DFT results

Formula, Theory, log base 10 of the area-specific contact resistance in Ω cm²
"P substituting for Si in atomic plane 1 of the interface between amorphous Ti0.50(Si,Ge)0.50 and Si0.5Ge0.5 (site 1, coordinated by 3 Ge and 1 Si, sample 15)", "a tunnelling model on r²SCAN (unrelaxed)", -9.25
"B substituting for Si in plane 3 (site 1, 4 Si neighbors) at the a-Ti0.50Si0.50/Si interface, sample 26", a tunnelling model on HSE06 with spin–orbit coupling, -8.76